First-principles data

* ScAl3(BO3)4 [R32]: HSE06 with spin-orbit coupling offset of the lowest direct bandgap above the fundamental bandgap (HSE06 hybrid functional with spin–orbit interaction) 0.03 eV, HSE06 band gap reduction due to spin-orbit coupling 0.01 eV
* mercury tungsten selenide (HgW2Se4) [P-3m1]: HSE06 with spin-orbit coupling offset of the lowest direct bandgap above the fundamental bandgap (HSE06 hybrid functional with spin–orbit interaction) 0.30 eV, HSE06 band gap reduction due to spin-orbit coupling 0.13 eV